Simulation summary

crystal; symmetry; case; functional; result
ordered Sb₂Se₁.₅S₁.₅; Pmc2₁, No. 26; fluorine atom occupying a selenium lattice site, 2a site at (0, 0.05, 0.69); DD-RSH-CAM; "(+1/−1) level relative to the valence band maximum 1.28 eV; (+1/−1) level's depth below the conduction band minimum 0.15 eV"
ordered Mg₀.₂₅Zn₀.₇₅S; P4̄3m, No. 215; (210) surface, top layer Mg (out of MgZn), then a half layer of S, a half layer of Zn and 2 S and, on the other side, top layer a half layer of Zn, then a half layer of S, Zn (out of MgZn) and 2 S; r²SCAN; "average surface energy 0.73 J m-2; average isotropic surface stress (positive = tensile) 0.2 N/m"